Simulation summary

With GGA-PBE, we obtain for GaAl3S6 in #146 (biaxial ε_∥ = +1.6%, (0001) plane) a strain energy per atom of 5.427 meV/atom and an average in-plane stress (tensile positive) of 3.083 GPa.

With MEAM (force field), we obtain for MnCoNi6 in Pmm2 (+1.5% uniaxial strain along [001]) a strain energy per atom of 1.776 meV/atom and a uniaxial normal stress (compression negative) of 3.369 GPa.

With LDA, we obtain for GeSc2TeS3 in #44 (biaxial ε_∥ = +1.2%, (001) plane) a strain energy per atom of 2.731 meV/atom and an average in-plane stress (tensile positive) of 1.911 GPa.

Calculations on ScPb2TaO6 in #25 (-3% uniaxial deformation along [100], cell otherwise fixed) with SevenNet-0 (machine-learned potential) yield a strain energy per atom of 10.42 meV/atom and a uniaxial normal stress (compression negative) of -8.031 GPa.

With GGA-PBE, we obtain for B2AsSb in #160 (+1% uniaxial deformation along [0001]) a strain energy per atom of 1.321 meV/atom and a uniaxial normal stress (compression negative) of 2.563 GPa.

Calculations on a two-dimensional structure of BiSb5Se9 (in-plane uniaxial ε = +0.8%, ⊥ shortest lattice translation) with GGA-PBEsol yield a strain energy per atom of 0.343 meV/atom and a uniaxial stress (tension positive) of 0.519 N/m.

With GGA-PBEsol, we obtain for TaWC2 in #123 (biaxial ε_∥ = +0.75%, (001) plane) (remark: doubtful) a strain energy per atom of 3.412 meV/atom.

With GGA-PBEsol, we obtain for InFe3O6 in #146 ((0001) biaxial strain, ε_∥ = +3%, ε_⊥ = 0) (remark: doubtful) a strain energy per atom of 23.49 meV/atom.